DFT results

Task: estimate the GFN1-xTB (tight binding) result for WMo2VSe8 (Pmm2, #25) (remark: doubtful: it relaxed to a cell whose proportions differ from the given one's by over 8%).
Answer: near-Fermi-level density of states (DOS, window half-width ≈ 0.4 eV) 0.456 states/eV per atom

Q: What does r²SCAN give for Sr2FeF6 (Cmce, #64)?
A: The net magnetic moment μ is 0.45 Bohr magnetons per atom.